compound	space group	case	functional	remark	result
Au6Bi2Ca(0001) surface	P3m1, #156	-	RPBE	-	RPBE ΔE_ads(*H) 0.07 eV
GaSmTe2	R-3m, #166	-	DFT-HSE06	4f levels left out	calculated min. direct gap 1.32 eV
GaNi2O4	Fd-3m, #227	-	DFT-r2SCAN	-	first-stage gravimetric O2 release capacity 2.2 %
O9Ru2Sr3	P-1, #2	-	DFT-r2SCAN	the magnetic order is undecided	maximum on-site magnetic moment 0.86 μB; spontaneous magnetization 0.00 T
CdCuGaS3	P-4, #81	-	DFT-r2SCAN	-	volume 20.7 Å3/atom
Fe7Mn	I4/mmm, #139	O at an interstitial site	DFT-r2SCAN	with a doubt in its output	binding energy of a single interstitial O atom 1.97 eV
chalcopyrite CdSiAs2	I-42d	-	rev-vdW-DF2	-	volume 24.2 Å3/atom
Se4SnSr2(100) surface	Ama2, #40	-	r2SCAN+rVV10	-	surface energy per unit area 0.52 J/m²